{"compound": "Hf2Si", "space_group": "P-62m", "method": "r2SCAN", "density of electronic states g(E) within roughly 0.2 eV on either side of the Fermi level [states/eV per atom]": 0.375}
{"compound": "AgAu3Sr2(010)", "space_group": "Cm", "system": "thickness t = 4.7 Å", "method": "PBEsol", "density of electronic states g(E) within roughly 0.2 eV on either side of the Fermi level [states/eV per atom]": 0.247}
{"compound": "CuNpPO", "space_group": "P4/nmm", "method": "optPBE-vdW", "density of electronic states g(E) within roughly 0.2 eV on either side of the Fermi level [states/eV per atom]": 1.373, "spin polarisation near the Fermi level [%]": 95.29, "highest spin moment of any atom [Bohr magnetons]": 3.219}
{"compound": "Ga2Co2Sr(100)", "space_group": "I4/mmm", "system": "thickness t = 6.2 Å", "method": "PBEsol", "density of electronic states g(E) within roughly 0.2 eV on either side of the Fermi level [states/eV per atom]": 1.251, "highest spin moment of any atom [Bohr magnetons]": 1.054}
{"compound": "Al4V2Y(101)", "space_group": "I4/mmm", "system": "thickness t = 8.2 Å", "method": "r2SCAN", "density of electronic states g(E) within roughly 0.2 eV on either side of the Fermi level [states/eV per atom]": 0.802}
{"compound": "Co3Ge2", "space_group": "R-3m", "method": "LDA", "density of electronic states g(E) within roughly 0.2 eV on either side of the Fermi level [states/eV per atom]": 1.073, "spin polarisation near the Fermi level [%]": -46.78, "highest spin moment of any atom [Bohr magnetons]": 0.360}
{"compound": "PtTi6Ge2(10-10)", "space_group": "P-62m", "system": "thickness t = 12.4 Å", "method": "r2SCAN", "density of electronic states g(E) within roughly 0.2 eV on either side of the Fermi level [states/eV per atom]": 1.197}
{"compound": "Ge2SbSe3", "space_group": "P21/m", "system": "free-standing 2D crystal, 2-layer", "method": "r²SCAN+SOC", "density of electronic states g(E) within roughly 0.2 eV on either side of the Fermi level [states/eV per atom]": 0.197}
{"compound": "AgSr2(001)", "space_group": "C2/m", "system": "thickness t = 22.5 Å", "method": "BEEF-vdW", "density of electronic states g(E) within roughly 0.2 eV on either side of the Fermi level [states/eV per atom]": 0.801}
{"compound": "Pt3LaSb", "space_group": "I4mm", "method": "HSE06", "density of electronic states g(E) within roughly 0.2 eV on either side of the Fermi level [states/eV per atom]": 0.427}
{"compound": "Rh2Mo(001)", "space_group": "Pnma", "system": "thickness t = 8.2 Å", "method": "PBEsol", "density of electronic states g(E) within roughly 0.2 eV on either side of the Fermi level [states/eV per atom]": 0.796}
{"compound": "CuHfSc(100)", "space_group": "P4/nmm", "system": "thickness t = 4.7 Å", "method": "N12", "density of electronic states g(E) within roughly 0.2 eV on either side of the Fermi level [states/eV per atom]": 1.492}
{"compound": "Ga2AuMgBa(100)", "space_group": "Imm2", "system": "thickness t = 6.7 Å", "method": "HISS+SOC", "remark": "doubtful", "density of electronic states g(E) within roughly 0.2 eV on either side of the Fermi level [states/eV per atom]": 0.474}
{"compound": "AlAg2La8(110)", "space_group": "C2/m", "system": "thickness t = 4.9 Å", "method": "r²SCAN+SOC", "density of electronic states g(E) within roughly 0.2 eV on either side of the Fermi level [states/eV per atom]": 1.623}
{"compound": "Pd7V5(100)", "space_group": "C2/m", "system": "thickness t = 8.1 Å", "method": "r2SCAN", "remark": "doubtful: the cells may be in different spin or electronic states, so their differences needn't come from the stated change", "density of electronic states g(E) within roughly 0.2 eV on either side of the Fermi level [states/eV per atom]": 1.202}
{"compound": "Pd2B(001)", "space_group": "Pnnm", "system": "thickness t = 4.7 Å", "method": "BEEF-vdW", "density of electronic states g(E) within roughly 0.2 eV on either side of the Fermi level [states/eV per atom]": 0.483}